Computed values

crystal, symmetry, method, reflectance (450 nm) [%], reflectance (550 nm) [%], reflectance (633 nm) [%], reflectance (650 nm) [%]
CrPd3S4, P-43m, r²SCAN, 40, 35, 37, 39
PtSr2Zn7, P-4m2, r²SCAN, 60, 72, 75, 76
Al4Pt2Sc, Pnma, r²SCAN, 49, 51, 54, 55
SrY2Zn6, P6/mmm, r²SCAN, 38, 59, 68, 69
SiZr3, Pnma, r²SCAN, 50, 53, 54, 54
Sr2Pd4CuGa3, P-4m2, r²SCAN, 49, 59, 66, 67
Ga3Pd4Sr2Y, P-4m2, r²SCAN, 47, 56, 59, 61
Zr2InN, R-3m, r²SCAN, 54, 56, 57, 57
Ir2ScY2, P4/mbm, r²SCAN, 55, 53, 55, 56
Au2PtSb6, P-31m, r2SCAN+rVV10, 65, 70, 66, 66
In12PtY4, Im-3m, r²SCAN, 64, 67, 64, 63
Ir3Rh, I4/mmm, r²SCAN, 77, 76, 76, 77